DFT results

At the DD-r²SCANH with spin-orbit coupling level, CuCd2AlS4 (#121) shows an excess of the smallest direct bandgap over the fundamental bandgap at the DD-r2SCANH level of 0.00 eV.
According to DD-r²SCANH with spin-orbit coupling, anatase-type tantalum oxynitride has an excess of the smallest direct bandgap over the fundamental bandgap at the DD-r2SCANH level of 0.39 eV.
At the DD-r²SCANH with spin-orbit coupling level, calcium metagermanate (CaGeO3) (#14) shows an excess of the smallest direct bandgap over the fundamental bandgap at the DD-r2SCANH level of 0.00 eV.
At the DD-r²SCANH with spin-orbit coupling level, In2TeS4 (#87) shows an excess of the smallest direct bandgap over the fundamental bandgap at the DD-r2SCANH level of 0.23 eV.